r²SCAN+rVV10 gives LaLu3Al4O12 in Im-3m, no. 229 (remark: doubtful: it includes the strain energy of another functional's geometry) an alloy formation enthalpy from the Pm-3m parent compounds LaAlO3 and LuAlO3 of 5.721 meV per atom.